{"compound": "HfSeTe", "system": "2D sheet, +3.6% biaxial strain in its plane", "method": "GGA-PBE", "ionization energy [eV]": 5.0}
{"compound": "GaTe", "system": "2D sheet, -1% biaxial strain in its plane", "method": "r²SCAN", "ionization energy [eV]": 5.5}
{"compound": "TiF3", "system": "2D sheet", "method": "HSEsol", "remark": "doubtful: this k-mesh is coarse for a metal", "ionization energy [eV]": 6.8}
{"compound": "WSTe", "system": "2D sheet", "method": "GGA-PBEsol", "remark": "doubtful", "ionization energy [eV]": 4.3}
{"compound": "SnGeHf2O6", "system": "2D sheet, +0.5% biaxial strain in its plane", "method": "SCAN", "remark": "doubtful", "ionization energy [eV]": 6.2}
{"compound": "GeSc2Te4", "system": "2D sheet", "method": "optB88-vdW", "remark": "doubtful", "ionization energy [eV]": 5.4}
{"compound": "Bi3SbTe6", "system": "sheet, -1.5% biaxial strain in its plane", "method": "r²SCAN", "ionization energy [eV]": 5.2}
{"compound": "Sb2SeTe2", "system": "sheet, +3% biaxial strain in its plane", "method": "DFT-LDA", "remark": "doubtful", "ionization energy [eV]": 5.8}
{"compound": "SbInSe2Te", "system": "2D sheet", "method": "revPBE+D3(BJ)", "remark": "doubtful", "ionization energy [eV]": 4.8}
{"compound": "ordered MoSe0.5S1.5", "system": "2D sheet, +1.6% biaxial strain in its plane", "method": "HSE03", "remark": "doubtful", "ionization energy [eV]": 5.9}
{"compound": "WSeTe", "system": "2D sheet", "method": "GGA-PBE", "remark": "doubtful", "ionization energy [eV]": 4.5}
{"compound": "Sn2Ge2P2IBr", "system": "2D sheet", "method": "GGA-PBEsol", "remark": "doubtful", "ionization energy [eV]": 5.3}
{"compound": "ordered W0.5Mo0.5S2", "system": "2D sheet, +6% uniaxial strain in its plane, at right angles to a shortest lattice vector, other dimensions held", "method": "HSE06@PBE", "ionization energy [eV]": 5.9}
{"compound": "ScTeCl", "system": "2D sheet", "method": "HSEsol", "ionization energy [eV]": 7.6}
{"compound": "Sn2SiGeSe8", "system": "2D sheet, +1.2% biaxial strain in its plane", "method": "DFT-LDA", "ionization energy [eV]": 5.9}
{"compound": "Pt2SSe3", "system": "sheet, +2% biaxial strain in its plane", "method": "r²SCAN", "remark": "doubtful", "ionization energy [eV]": 5.9}
{"compound": "PbSe", "system": "2D sheet, +2% biaxial strain in its plane", "method": "PW91", "ionization energy [eV]": 4.7}
{"compound": "GeBi2Te4", "system": "2D sheet", "method": "GGA-PBEsol", "remark": "doubtful", "ionization energy [eV]": 5.2}
{"compound": "ScInTe3", "system": "sheet", "method": "RPBE", "remark": "doubtful", "ionization energy [eV]": 4.3}
{"compound": "H2CdO2", "system": "2D sheet, -2% biaxial strain in its plane", "method": "PBEsol+SOC", "ionization energy [eV]": 4.2}
{"compound": "WSSe", "system": "2D sheet, -1.5% biaxial strain in its plane", "method": "GGA-PBEsol", "remark": "doubtful", "ionization energy [eV]": 5.8}
{"compound": "Re3Te2Se2Br", "system": "2D sheet, +0.5% biaxial strain in its plane", "method": "revTPSS", "ionization energy [eV]": 6.0}
{"compound": "PtSe2", "system": "2D sheet", "method": "r²SCAN", "ionization energy [eV]": 6.0}
{"compound": "CrGeTe3", "system": "sheet", "method": "RPBE", "ionization energy [eV]": 4.8}